Gd4Mg2Pd3 intermetallic in Cmmm, #65 was studied in r²SCAN, where its formation energy equals -0.59 eV per atom.

Within GGA-PBE, CrPd3Zn2 intermetallic in P4/mmm, #123 is found to have a formation energy of -0.38 eV per atom.

Within r2SCAN+rVV10, MgPO3F in R-3, #148 is found to have a density of 2.88 g/cm³, an energy above competing phases of 91 meV/atom and a cohesive energy of 5.32 eV/atom.

thallium lutetium fluoride (TlLuF6) in P-6, #174 was studied in r2SCAN+rVV10, where its magnetic moment equals 0.00 μB per atom.

lanthanum platinum boride (LaPt3B) in P4mm, #99 was studied in GGA-PBE, where its computed band gap equals 0.00 eV.

Within r²SCAN, yttrium beryllium silicide (Y2BeSi3) in P6/mmm, #191 is found to have a volume of 18.0 Å³ per atom.

damiaoite (PtIn2) was studied in r²SCAN, where its shear modulus equals 31 GPa and its Young's modulus equals 86 GPa.

hexagonal CoS was studied in r²SCAN, where its density equals 5.75 g/cm³, its energy above competing phases equals 138 meV/atom, its cohesive energy equals 4.21 eV/atom and its states at Fermi level equals 0.50 per eV per atom. Measurements on it find a density of 5.45 g/cm³ (sulfur-rich CoS1+x, x = 0.04-0.13) and a cohesive energy of 4.1 eV per atom.

Within r²SCAN, thallium lead fluoride (TlPbF6) in Amm2, #38 is found to have a density of 8.77 g/cm³, a cohesive energy of 3.33 eV/atom and a states at Fermi level of 0.23 per eV per atom.

Na4LiAu3O4 in Cm was studied in r2SCANh, where its computed band gap equals 2.73 eV.

NiZr4S8 in P21/m was studied in PBEsol+DMFT at 600 K with a fixed double counting, where its magnetic ions' share of the states at the poorer edge of the gap by DMFT, taken as 0 if there is no gap or a wide band sets it equals 0.0 %.

Within r²SCAN, CaYFe2Ni2Ge2Si2 in P-4m2, #115 is found to have a volume of 16.0 Å³ per atom.

Within r²SCAN, potassium barium tin chloride (KBa3Sn3Cl13) in R3, #146 is found to have a density of 3.18 g/cm³, an energy above competing phases of 37 meV/atom and a cohesive energy of 3.72 eV/atom.

NaCdCl3 in R-3 was studied in r2SCAN+rVV10, where its volume equals 24.2 Å³ per atom.

K2Ca(OH)2Se·6H2O in P4mm was studied in r2SCAN+rVV10, where its density equals 2.28 g/cm³, its energy above competing phases equals 31 meV/atom and its cohesive energy equals 3.66 eV/atom.

Within HSE, Sr3TeS2 in P-3m1, #164 is found to have a computed least direct gap of 3.02 eV.

Within r2SCANh, chalcopyrite CuBS2 is found to have a volume of 14.1 Å³ per atom.

brannerite-type MnV2O6 in C2/m was studied in r2SCAN+U, where its shear modulus equals 46 GPa and its Young's modulus equals 117 GPa.

thorium zirconium oxide (Th2ZrO6) in Fmm2, #42 was studied in HSE, where its computed band gap equals 5.07 eV.

stannite Cu2ZnGeS4 in I-42m was studied in r²SCAN, where its volume equals 18.5 Å³ per atom.

Within r²SCAN, U2Al3C4 in P63/mmc (remark: the crystal is unstable) is found to have an energy given off in reacting with ice of 3.47 eV per molecule.

SnAs2Te4 in R3m was studied in r2SCAN+rVV10, where its density equals 6.31 g/cm³, its energy above competing phases equals 25 meV/atom, its cohesive energy equals 2.86 eV/atom and its states at Fermi level equals 0.04 per eV per atom.

InAlCl4 in P21/c was studied in G0W0@r2SCAN, before the exciton, where its computed band gap by G0W0, before the exciton equals 6.48 eV.

Within r2SCAN+U, lead vanadium fluoride (PbVF6) in Fm-3m, #225 (remark: the magnetic order is undecided) is found to have a magnetic moment of 0.12 μB per atom.